near-interface O vacancy in HfO2/GaN(0001), HfO2/GaN interface #2 (N-polar, (000-1)), 1.5 Å on the amorphous HfO2 side, bonded to 3 Hf by hybrid DFT (HSE06) (remark: one site in one model; one charge is only metastable; the glass itself may hold the carrier; the defect moves or rebonds away from this site; this method missed its lab check; includes rebonding) => trap energy ET − Ev in GaN band-edge reference, vertical transition -1 → 0 2.80 eV, E_relax after vertical transition (-1 → 0) 1.09 eV, ΔQ (0/-1) 14.0 amu^½ Å
near-interface N vacancy in SiO2/GaN(1-100), GaN side of interface 1, depth 1.7 Å, 4 Ga first neighbours by hybrid DFT (HSE06) (remark: one site in one model; a metastable level; includes a wider rearrangement of the stack; this method missed its lab check; includes rebonding) => trap energy ET − Ev in GaN band-edge reference, vertical transition 0 → -1 3.75 eV, E_relax after vertical transition (0 → -1) 0.77 eV, trap energy ET − Ev in GaN band-edge reference, vertical transition -1 → 0 1.81 eV, E_relax after vertical transition (-1 → 0) 1.17 eV, ΔQ (0/-1) 12.2 amu^½ Å